Calculated properties

Ra2CaPaO6 [C2/m] was studied in HSE06, where its calculated gap of one spin equals 5.60 eV. AgMn2S4 [Fd-3m] was studied in HSE06, where its calculated gap of one spin equals 2.11 eV. Within HSE06, Ba2NiO4 [I4/mmm] is found to have a calculated gap of one spin of 2.85 eV. Sr2FeO4 [I4/mmm] was studied in HSE06, where its calculated gap of one spin equals 2.36 eV.